Simulation summary

Crystal, Symmetry, System, Functional, Result
Sr3Cd2P2Se2, R-3m, -, r2SCAN, electronic permittivity by r2SCAN 6.89
Zn2GeSiAs4, I-4, -, r2SCAN+rVV10, density 5.07 g/cm³; energy above competing phases 0 meV/atom; cohesive energy 3.30 eV/atom
Li3Mn3O8, R-3m, -, r2SCAN, density 3.93 g/cm³; cohesive energy 4.69 eV/atom; states at Fermi level 0.415 per eV per atom
AlZn2Ir2, I4/mmm, -, r2SCAN, net moment 0.0 μB per atom
Al2MnSi, P63/mmc, -, r2SCAN, bulk modulus 132 GPa
cubic perovskite CrBaO3, -, -, r2SCAN, energy of formation -2.6 eV per atom
MgLa2TeSe3, Pnma, -, r2SCAN, volume 33 Å³ per atom
PtPd2Ge3, Pnma, (011) surface plane, RPBE, adsorption energy of H by RPBE -0.01 eV